Simulation summary

Interstitial Ag in diamond cubic Si (Fd-3m) (in the lowest form on its migration path) was studied in DFT-PBEsol (remark: the same calculation in r2SCAN missed its lab check), where its relaxation volume for q = +1, E_F at the VBM equals 13.6 Å³ and its relaxation volume ΔV_rel of the +1 charge state, Fermi energy at the conduction band edge equals 10.6 Å³.